| formula | symmetry | system | theory | remark | result |
|---|---|---|---|---|---|
| CdI2-type hafnium ditelluride | - | Pt(Hf) defect, 1/9 substitution | rVV10 | - | average DOS within approximately ±0.4 eV of the Fermi level 0.316 states/eV per atom |
| Ta4CoP | P4/mcc | neutral Co vacancy, 24-atom cell | BEEF-vdW | - | average DOS within approximately ±0.4 eV of the Fermi level 0.822 states/eV per atom |
| C15 TaV2 | Fd-3m | Sb substituting for Ta, 1 in 8 | TM | - | average DOS within approximately ±0.4 eV of the Fermi level 1.215 states/eV per atom |
| ordered In0.25Ga0.75P | Pm-3m | - | HSE06 hybrid DFT | doubtful: the k-mesh, or the interpolation on it, may be too coarse | average DOS within approximately ±0.4 eV of the Fermi level 0.414 states/eV per atom |
| B2 CoFe | Pm-3m | Au(Co) defect, 1/16 substitution | DFT (PBEsol) | doubtful | average DOS within approximately ±0.4 eV of the Fermi level 0.874 states/eV per atom |
| Hf6 N7 Zr1 | C2/m | C(N) defect (site 3 of 4), 1/21 substitution | r2SCAN meta-GGA | - | average DOS within approximately ±0.4 eV of the Fermi level 0.289 states/eV per atom |
| ordered WAl0.5In0.5O4 | Pmmm | - | DFT-LDA | - | average DOS within approximately ±0.4 eV of the Fermi level 0.281 states/eV per atom |
| Sc1 Se2 Y1 | R-3m | Cl(Se) defect, 1/14 substitution | DFT-LDA | - | average DOS within approximately ±0.4 eV of the Fermi level 0.583 states/eV per atom |
| SrCuCrAs2 | I-4m2 | Ba substituting for Sr, 1 in 5 | r2SCAN meta-GGA | - | average DOS within approximately ±0.4 eV of the Fermi level 0.376 states/eV per atom; spin polarization ratio near the Fermi energy 92.46 %; net spin magnetic moment per cell 15 μ_B; largest on-site spin moment 3.206 μ_B |
| In1 Ti2 | Cmcm | - | r2SCAN meta-GGA | - | average DOS within approximately ±0.4 eV of the Fermi level 0.976 states/eV per atom |
| MoCuAl4 | I4/mmm | - | HSE06 hybrid DFT | - | average DOS within approximately ±0.4 eV of the Fermi level 0.143 states/eV per atom |
| Ti3Bi | I4/mcm | - | DFT (PBEsol) | - | average DOS within approximately ±0.4 eV of the Fermi level 1.063 states/eV per atom; polycrystalline shear modulus in the Voigt-Reuss-Hill approximation 48.90 GPa; isotropic Young's modulus in the Voigt–Reuss–Hill (VRH) scheme 127.0 GPa; elastic stiffness constant C11 200.7 GPa; elastic stiffness constant C12 73.91 GPa; elastic stiffness constant C13 52.08 GPa |
| Mg1 Rh1 Zn1 Zr1 | F-43m | Sn(Mg) defect, 1/8 substitution | r2SCAN meta-GGA | - | average DOS within approximately ±0.4 eV of the Fermi level 0.560 states/eV per atom |
| B1 Mg2 Pt6 | P4/mmm | O(i)^0 defect, simulation box of 36 atoms | SCAN+rVV10 | - | average DOS within approximately ±0.4 eV of the Fermi level 0.542 states/eV per atom |
| ordered NbSnS3.5Se0.5 | P3m1 | Ga(Nb) defect (next to 3 S and 3 Se), 1/6 substitution | rVV10 | - | average DOS within approximately ±0.4 eV of the Fermi level 0.305 states/eV per atom |
| Ag2 Pt6 Zn1 | Fmmm | - | r2SCAN meta-GGA | - | average DOS within approximately ±0.4 eV of the Fermi level 0.832 states/eV per atom |
| Sn1 Ti6 Zn1 | Pm-3 | H(i)^0 defect, simulation box of 32 atoms | DFT (PBEsol) | - | average DOS within approximately ±0.4 eV of the Fermi level 1.279 states/eV per atom |
| Y2Pt3CuGe4 | P-4m2 | - | r2SCAN+SOC | - | average DOS within approximately ±0.4 eV of the Fermi level 0.398 states/eV per atom |
| Ta2W3C5 | P-6m2 | neutral C vacancy (next to 6 Ta), 40-atom cell | r2SCAN meta-GGA | - | average DOS within approximately ±0.4 eV of the Fermi level 0.344 states/eV per atom |
| Ag1 Mg1 Pd1 Pt1 | Pmmm | - | r2SCAN-L | - | average DOS within approximately ±0.4 eV of the Fermi level 0.379 states/eV per atom |
| Bi1 Ti6 Zn1 | Pm-3 | In(Bi) defect, 1/4 substitution | OFR2 | - | average DOS within approximately ±0.4 eV of the Fermi level 1.368 states/eV per atom |
| Pt2 Si4 Ti1 W1 | P4/mmm | Nb(Ti) defect, 1/4 substitution | HSE06 hybrid DFT | - | average DOS within approximately ±0.4 eV of the Fermi level 0.344 states/eV per atom |
| inverse Heusler Fe2CoGe | - | - | DFT (PBEsol) | - | average DOS within approximately ±0.4 eV of the Fermi level 0.637 states/eV per atom; spin polarization ratio near the Fermi energy -0.40 %; polycrystalline shear modulus in the Voigt-Reuss-Hill approximation 87.48 GPa; isotropic Young's modulus in the Voigt–Reuss–Hill (VRH) scheme 232.4 GPa; elastic stiffness constant C11 285.0 GPa; elastic stiffness constant C12 196.7 GPa |
| B20 PtAl | - | Mn(Pt) defect, 1/16 substitution | HSEsol | - | average DOS within approximately ±0.4 eV of the Fermi level 0.120 states/eV per atom; spin polarization ratio near the Fermi energy -28.05 %; net spin magnetic moment per cell 4.339 μ_B; largest on-site spin moment 4.102 μ_B |